DFT results

Calculations on Sc3InN4 (Cmmm) with r²SCAN yield a total energy with respect to the C2/m configuration with 46% unlike-atom pairs of -4.479 meV/atom.

With r2SCAN+rVV10, we obtain for Ta₃WC₄ (C2/c) (remark: doubtful: it includes the strain energy of another functional's geometry) a total energy with respect to the C2/m configuration with 46% unlike-atom pairs of 5.183 meV/atom.

Calculations on Hf₄CN₃ (C2/m) (ordered C2/m structure with 38% unlike-atom pairs) with PET-OMAD-S (machine-learned potential) yield a total energy with respect to the C2/m configuration with 46% unlike-atom pairs of 4.935 meV/atom.